* InPd₂Zn in Fm-3m: HISS (remark: without LO-TO splitting) maximum zone-center phonon frequency (no LO-TO splitting) 172 cm⁻¹